{"formula": "ordered Hf0.5Zr0.5O2 (100) surface", "sg": "No. 4", "case": "15.3 Å slab", "xc": "DFT-PBEsol", "remark": "doubtful: it includes the strain energy of another functional's geometry", "surface energy [J/m2]": 1.67}
{"formula": "LiNi2Sn", "sg": "Fm-3m", "case": "(110) surface, 6.4 Å film", "xc": "DFT-PBE", "surface energy [J/m2]": 1.07}
{"formula": "LuCuS2 (11-20) surface", "sg": "No. 156", "case": "7.6 Å slab", "xc": "PET-OMAD-S (machine-learned potential)", "surface energy [J/m2]": 0.70}
{"formula": "YLiSi", "sg": "P-62m", "case": "(10-10) surface, 6.0 Å film", "xc": "PET-OMAD-S (machine-learned potential)", "surface energy [J/m2]": 1.39}